Simulation summary

- amorphous InGaZnO4 of low density (5.53 g/cm³), O atom (bonded to 2 In and 3 Zn; to 1 In and 3 Zn without the defect; 3.14 Å from the defect) at interstitial H (charge -1; as H on metal; nearest metals Zn at 1.6 Å, Ga at 2.0 Å, Zn at 3.0 Å, Zn at 3.1 Å and In at 3.2 Å): LAK on r²SCAN geometries (remark: such values missed their lab check; a learned potential made the glass; usually not the lowest form at this charge) C_Q(¹⁷O) 3.32 MHz